DFT results

We ran HSE06 on r²SCAN+rVV10 geometries on a slab model of the tetragonal Hf₀.₅Zr₀.₅O₂ (112) surface (P42/nmc, free-standing, 8 cation layers) (uncapped, strained -1.5% along both in-plane axes, Hf and Zr each occupying every other cation plane, face indexed on a 3.6 × 3.6 × 5.2 Å lattice) (remark: not checked against measurements; the k-mesh can miss a band edge) and found that its ionization energy (IE) on the side with the higher vacuum energy is 6.68 eV, its ionisation potential referenced to the lower of the two faces' vacuum levels is 6.63 eV, its depth of the conduction band minimum below the higher of the two surface vacuum levels is 2.15 eV, its lower-vacuum-level-side electron affinity is 2.10 eV and its calculated energy band gap (counting any surface states) is 4.53 eV.
We ran HSE06 on r²SCAN+rVV10 geometries on a vacuum-separated ZrO₂ (101) slab containing 6 cation planes and constructed from the non-centrosymmetric orthorhombic structure (space group Pca2_1) (polar c axis, OH⁻ groups added to the positive face and H⁺ ions to the negative face, 1 of each per 37 Å² surface cell) (remark: not checked against measurements; sensitive to the arrangement of H; the k-mesh can miss a band edge) and found that its ionization energy (IE) of the surface toward which the polarization points is 6.86 eV, its IE of the P⁻ face is 6.83 eV, its χ (P⁺ surface) is 1.69 eV, its electron affinity of the negative polar surface is 1.66 eV and its calculated energy band gap (counting any surface states) is 5.17 eV.
We ran one-shot HSE06 on r²SCAN+rVV10 orbitals and geometries on a free-standing (010) film of 6 cation layers cut from monoclinic (P21/c) HfO2 (with 1 H2O taken up on each face per 26 Å² cell) (remark: not checked against measurements; sensitive to the arrangement of H; the k-mesh can miss a band edge) and found that its ionization energy (IE) on the side with the higher vacuum energy is 7.89 eV, its ionisation potential referenced to the lower of the two faces' vacuum levels is 7.60 eV, its depth of the conduction band minimum below the higher of the two surface vacuum levels is 1.92 eV, its lower-vacuum-level-side electron affinity is 1.62 eV and its calculated energy band gap (counting any surface states) is 5.97 eV.